DFT results

Calculations on an In dangling bond (backed by two P and one O) near the interface of HfO2 on In-terminated InP(001) (0.9 Å into the InP from interface 2, the lower cation-terminated (001) face of InP against HfO2, total charge +1, reaction: In-H + H in a bond of the channel → bare In + H2) with r2SCAN meta-GGA (remark: one path at one site in one model; the bonds that change differ from those named; the reactants have a lower arrangement; not checked against measurements) yield a reactant-state energy relative to the separated neutral dangling bond, H2 gas molecule and hole at the top of the InP valence band of -0.35 eV.